HSE06 run on zinc-blende AlAs (F-43m), aluminum-site beryllium (Be_Al), in its lowest form at each charge (remark: not checked against measurements) finished: isotropic principal value of the elastic dipole (positive if it expands the crystal) (charge -1, Fermi level at the valence band top) = -5.3 eV